DFT results

Task: estimate the PBE0-D3(BJ) result for the gas-phase reaction Ru(EtCp)(dmpd) + HF → Ru(EtCp)F + Hdmpd (dmpd: 2,4-dimethylpentadienyl).
Answer: transition-state imaginary wavenumber (magnitude) 426 cm^-1, d(F-H) of the breaking bond in the transition state 1.087 Å, d(Ru-C) of the breaking bond in the transition state 3.475 Å, internuclear distance of the partially formed C-H bond in the activated complex 1.471 Å and internuclear distance of the partially formed Ru-F bond in the activated complex 2.180 Å

Q: What does PBE0-D3(BJ) give for the gas-phase reaction V(OiPr)4 → V(OH)(OiPr)3 + propene?
A: The transition-state imaginary wavenumber (magnitude) is 1475 cm^-1, the d(C-H) of the breaking bond in the transition state is 1.259 Å, the d(O-C) of the breaking bond in the transition state is 2.209 Å and the internuclear distance of the partially formed O-H bond in the activated complex is 1.435 Å.